DFT results

Formula & Space group & Theory & Resistivity's change with a tenth of the assumed scattering rate [%] & Paramagnet's power factor at 600 K by DMFT [μW/(cm K²)] & Paramagnet's electronic thermal conductivity at 600 K by DMFT [W/(m K)] \\
\hline
tetragonal Mn$_{7}$Ni$_{9}$ & #139 & r²SCAN+DMFT at 600 K with a fixed double counting & 4 & 1.3 & 12.5 \\